When hexagonal Nb2V3Al (space group P63/mmc) is calculated with HISS, the density of states within about 0.4 eV of the Fermi energy is 0.779 states/eV per atom. When a lutetium substitutional on manganese in orthorhombic MnB (space group Cmcm) (8.33% Lu) is calculated with r2SCAN+rVV10, the density of states within about 0.4 eV of the Fermi energy is 0.380 states/eV per atom, the DOS spin polarization near EF is 2.86 %, the total spin moment per cell is 22.92 μB and the largest local spin magnetic moment μ_spin is 2.315 μB. When tetragonal Zn3GaAl12 (space group P4/mmm) is calculated with EV93, the density of states within about 0.4 eV of the Fermi energy is 0.387 states/eV per atom. We ran rev-vdW-DF2 on hexagonal ZrPtAl (space group P-62m) (remark: doubtful: the cells may differ in a second way, such as a distortion that only some of them made, so their differences needn't come from the stated change) and found that its density of states within about 0.4 eV of the Fermi energy is 0.617 states/eV per atom. When a hafnium substitutional on zirconium in monoclinic ZrTe3 (space group P21/m) (1 in 8) is calculated with HISS (remark: doubtful), the density of states within about 0.4 eV of the Fermi energy is 0.192 states/eV per atom. When an aluminum substitutional on gallium (12-fold site) in tetragonal SrCoGa5 (space group P4/mmm) (1 in 20) is calculated with r2SCAN+SOC, the density of states within about 0.4 eV of the Fermi energy is 0.402 states/eV per atom. We ran PBEsol on Sc substituting for Y in Y2Pt3CuGa4 (space group C222) (1 in 6) and found that its density of states within about 0.4 eV of the Fermi energy is 0.524 states/eV per atom. When a neutral vacancy on the oxygen sublattice (next to 2 Nb) in monoclinic Ca2Nb3O8 (space group C2/m) (26-atom cell) is calculated with HSE06, the density of states within about 0.4 eV of the Fermi energy is 0.048 states/eV per atom. We ran LDA on a manganese substitutional on vanadium in paramontroseite VO2 (25% Mn) and found that its density of states within about 0.4 eV of the Fermi energy is 0.642 states/eV per atom, its DOS spin polarization near EF is 17.95 %, its total spin moment per cell is 5.189 μB and its largest local spin magnetic moment μ_spin is 2.279 μB. When a neutral Pt-on-Nb antisite in NbRu2Pt (space group P4/mmm) (32-atom cell) is calculated with r²SCAN, the density of states within about 0.4 eV of the Fermi energy is 0.816 states/eV per atom. When a neutral arsenic antisite on the palladium site in monoclinic Sr3Pd2As3 (space group P21/m) (32-atom cell) is calculated with OFR2, the density of states within about 0.4 eV of the Fermi energy is 0.325 states/eV per atom. We ran rev-vdW-DF2 on a neutral tungsten antisite on the vanadium site (site 2 of 2) in trigonal TaWV2S8 (space group P3m1) (36-atom cell) and found that its density of states within about 0.4 eV of the Fermi energy is 0.473 states/eV per atom, its DOS spin polarization near EF is -7.48 %, its total spin moment per cell is 2.543 μB and its largest local spin magnetic moment μ_spin is 0.781 μB. We ran SG4 on Au12Zn3Cu (space group Im-3m) and found that its density of states within about 0.4 eV of the Fermi energy is 0.332 states/eV per atom and its energy of mixing ΔE_mix (reference states: Au3Cu and Au3Zn, both in space group Pm-3m) is 0.046 meV atom⁻¹. We ran N12 on a neutral gallium antisite on the scandium site in trigonal MgScCu2Ga2 (space group P-3m1) (36-atom cell) and found that its density of states within about 0.4 eV of the Fermi energy is 0.390 states/eV per atom. We ran rMS-RPBEl on Nb substituting for Zr (site 1 of 2) in Zr3MoRu2Si3 (space group Cm) (1 in 9) and found that its density of states within about 0.4 eV of the Fermi energy is 0.380 states/eV per atom. When tetragonal TiPt9Pd2 (space group P4/mmm) is calculated with PBEsol, the density of states within about 0.4 eV of the Fermi energy is 1.123 states/eV per atom. We ran LDA on a neutral vacancy on the aluminum sublattice (site 3 of 3) in tetragonal SrGa2Al6 (space group P4/mmm) (36-atom cell) (remark: doubtful) and found that its density of states within about 0.4 eV of the Fermi energy is 0.408 states/eV per atom. We ran r2SCAN+rVV10 on orthorhombic BaPd4B (space group Pnma) and found that its density of states within about 0.4 eV of the Fermi energy is 0.275 states/eV per atom. We ran rev-vdW-DF2 on orthorhombic Ba2Au4In3Sb (space group C222) and found that its density of states within about 0.4 eV of the Fermi energy is 0.526 states/eV per atom. When a neutral Zr-on-Zn antisite in Zr3PdZn2 (space group P4/mmm) (24-atom cell) is calculated with HSE06, the density of states within about 0.4 eV of the Fermi energy is 0.642 states/eV per atom. When a neutral interstitial carbon atom in rhombohedral LaRh6Se8 (space group R-3) (30-atom cell) is calculated with r2SCAN-L, the density of states within about 0.4 eV of the Fermi energy is 0.428 states/eV per atom. We ran LDA on Zr4Co7Ge3Si3 (space group R3m) and found that its density of states within about 0.4 eV of the Fermi energy is 0.531 states/eV per atom. We ran HISS on tetragonal La5CSe4 (space group I4) and found that its density of states within about 0.4 eV of the Fermi energy is 0.372 states/eV per atom. We ran WC on Y6Lu2O (space group Fm-3m) and found that its density of states within about 0.4 eV of the Fermi energy is 1.274 states/eV per atom. When monoclinic HfTaSe2Te2 (space group P2/m) is calculated with r2SCAN+D3(BJ), the density of states within about 0.4 eV of the Fermi energy is 0.401 states/eV per atom. We ran PBEsol on neutral interstitial oxygen in monoclinic FeAg2CuO4 (space group P2/m) (32-atom cell) (remark: doubtful: the moment doesn't fit the electron count, so bands are partly filled on this k-mesh) and found that its density of states within about 0.4 eV of the Fermi energy is 0.552 states/eV per atom, its DOS spin polarization near EF is -15.96 %, its total spin moment per cell is 7.435 μB and its largest local spin magnetic moment μ_spin is 3.318 μB. We ran PBEsol on S substituting for P (4-fold site) in WP2 (space group Cmc21) (1 in 24) and found that its density of states within about 0.4 eV of the Fermi energy is 0.185 states/eV per atom. We ran r²SCAN on a neutral Pb interstitial in Pd3Pb2Se2 (space group R-3m) (28-atom cell) and found that its density of states within about 0.4 eV of the Fermi energy is 0.262 states/eV per atom. When a germanium substitutional on silicon (9-fold site) in orthorhombic Sc2ZrNi4Si4 (space group Immm) (12.5% Ge) is calculated with HSE06, the density of states within about 0.4 eV of the Fermi energy is 0.340 states/eV per atom. When Pt substituting for Ag in Ag (space group Fm-3m) (12.5% Pt) is calculated with r2SCAN+rVV10, the density of states within about 0.4 eV of the Fermi energy is 0.246 states/eV per atom. When a niobium substitutional on tantalum in cubic TaCoNiAl (space group F-43m) (1 in 8) is calculated with rMS-RPBEl, the density of states within about 0.4 eV of the Fermi energy is 0.652 states/eV per atom, the DOS spin polarization near EF is -43.93 %, the total spin moment per cell is 11.08 μB and the largest local spin magnetic moment μ_spin is 1.136 μB. We ran PBEsol on rhombohedral Cr2Ti3Hf2N7 (space group R3m) and found that its density of states within about 0.4 eV of the Fermi energy is 0.358 states/eV per atom, its DOS spin polarization near EF is -10.27 % and its largest local spin magnetic moment μ_spin is 2.016 μB.